Computed values

| Formula | Space group | Functional | Result |
|---|---|---|---|
| Si<sub>2</sub>GeO<sub>6</sub> | No. 5 | rigid-ion Morse (force field) | Voigt–Reuss–Hill shear modulus 32.17 GPa; modulus of elasticity (Hill average) 69.87 GPa; mixing energy relative to SiO<sub>2</sub> and GeO<sub>2</sub> in the P3221 structure 7.776 meV/atom; Poisson's ratio ν<sub>H</sub> in the Hill approximation 0.086; polycrystalline longitudinal elastic wave velocity v<sub>l</sub> 4.850 km s⁻¹; isotropic aggregate V<sub>S</sub> 3.264 km s⁻¹ |
| Ti<sub>5</sub>NbC<sub>2</sub>As<sub>2</sub> | No. 38 | PET-MAD-S 1.6 (machine-learned potential) | Voigt–Reuss–Hill shear modulus 99.21 GPa; modulus of elasticity (Hill average) 244.8 GPa; highest phonon frequency at q = 0 for the cell used in the calculation 681.3 1/cm; mixing energy relative to Nb<sub>3</sub>CAs and Ti<sub>3</sub>CAs in the Cmcm structure -2.041 meV/atom; Poisson's ratio ν<sub>H</sub> in the Hill approximation 0.234; polycrystalline longitudinal elastic wave velocity v<sub>l</sub> 6.857 km s⁻¹ |
| Sc<sub>4</sub>FeRh<sub>3</sub> | No. 139 | PET-OMat-S (machine-learned potential) | Voigt–Reuss–Hill shear modulus 59.65 GPa; modulus of elasticity (Hill average) 154.9 GPa; elastic constant C<sub>11</sub> 204.1 GPa; elastic constant C<sub>12</sub> 102.3 GPa; elastic constant C<sub>13</sub> 77.69 GPa; elastic constant C<sub>33</sub> 228.3 GPa |
| Sc<sub>4</sub>O | No. 64 | MACE-MPA-0 (machine-learned potential) | Voigt–Reuss–Hill shear modulus 43.44 GPa; modulus of elasticity (Hill average) 110.9 GPa; Poisson's ratio ν<sub>H</sub> in the Hill approximation 0.277; polycrystalline longitudinal elastic wave velocity v<sub>l</sub> 6.480 km s⁻¹; isotropic aggregate V<sub>S</sub> 3.599 km s⁻¹; Debye temperature from elastic constants 444.2 K |
| Fe<sub>3</sub>CoB<sub>4</sub> | No. 8 | PET-OMat-S (machine-learned potential) | Voigt–Reuss–Hill shear modulus 129.1 GPa; modulus of elasticity (Hill average) 331.2 GPa; highest phonon frequency at q = 0 for the cell used in the calculation 715.5 1/cm; Poisson's ratio ν<sub>H</sub> in the Hill approximation 0.282; polycrystalline longitudinal elastic wave velocity v<sub>l</sub> 7.761 km s⁻¹; isotropic aggregate V<sub>S</sub> 4.273 km s⁻¹ |
| Zr<sub>4</sub>Se<sub>2</sub>Te<sub>3</sub>S<sub>3</sub> | No. 8 | r²SCAN+D3(BJ) | Voigt–Reuss–Hill shear modulus 19.68 GPa; modulus of elasticity (Hill average) 47.69 GPa; mixing energy relative to Zr<sub>2</sub>SeTe<sub>3</sub> and Zr<sub>2</sub>SeS<sub>3</sub> in the Pm structure 14.68 meV/atom; Poisson's ratio ν<sub>H</sub> in the Hill approximation 0.212 |
| Zr<sub>2</sub>Ta<sub>3</sub>Ge<sub>4</sub> | No. 14 | PET-OMAD-S (machine-learned potential) | Voigt–Reuss–Hill shear modulus 86.25 GPa; modulus of elasticity (Hill average) 219.1 GPa; Poisson's ratio ν<sub>H</sub> in the Hill approximation 0.270; polycrystalline longitudinal elastic wave velocity v<sub>l</sub> 4.992 km s⁻¹; isotropic aggregate V<sub>S</sub> 2.802 km s⁻¹; Debye temperature from elastic constants 360.6 K |
| Sr2MgSb2 | Cmc21 | SevenNet-0 (machine-learned potential) | Voigt–Reuss–Hill shear modulus 12.25 GPa; modulus of elasticity (Hill average) 32.39 GPa; Poisson's ratio ν<sub>H</sub> in the Hill approximation 0.323; polycrystalline longitudinal elastic wave velocity v<sub>l</sub> 3.318 km s⁻¹; isotropic aggregate V<sub>S</sub> 1.698 km s⁻¹; Debye temperature from elastic constants 173.7 K |
| Ge<sub>5</sub>Si | No. 157 | PET-OMAD-S (machine-learned potential) | Voigt–Reuss–Hill shear modulus 43.58 GPa; modulus of elasticity (Hill average) 108.2 GPa; elastic constant C<sub>11</sub> 132.1 GPa; elastic constant C<sub>12</sub> 43.82 GPa; elastic constant C<sub>13</sub> 32.30 GPa; elastic constant C<sub>33</sub> 147.8 GPa |
| HfZr<sub>2</sub>S<sub>6</sub> | No. 162 | r²SCAN+D3(BJ) | Voigt–Reuss–Hill shear modulus 26.62 GPa; modulus of elasticity (Hill average) 64.99 GPa; elastic constant C<sub>11</sub> 147.2 GPa; elastic constant C<sub>12</sub> 28.87 GPa; elastic constant C<sub>13</sub> 8.55 GPa; elastic constant C<sub>33</sub> 38.58 GPa |
| MgLaCuP<sub>2</sub> | No. 156 | MACE-MPA-0 (machine-learned potential) | Voigt–Reuss–Hill shear modulus 38.55 GPa; modulus of elasticity (Hill average) 98.72 GPa; elastic constant C<sub>11</sub> 135.4 GPa; elastic constant C<sub>12</sub> 44.72 GPa; elastic constant C<sub>13</sub> 50.36 GPa; elastic constant C<sub>33</sub> 114.2 GPa |
| V<sub>2</sub>MoFe | No. 225 | PET-OMat-S (machine-learned potential) | Voigt–Reuss–Hill shear modulus 97.21 GPa; modulus of elasticity (Hill average) 251.8 GPa; elastic constant C<sub>11</sub> 379.8 GPa; elastic constant C<sub>12</sub> 117.4 GPa; elastic constant C<sub>44</sub> 79.41 GPa; Poisson's ratio ν<sub>H</sub> in the Hill approximation 0.295 |